Task: estimate the PBE0@PBE result for Ca4HfN4 (calcium hafnium nitride) (P-1).
Answer: calculated minimum direct band gap 3.047 eV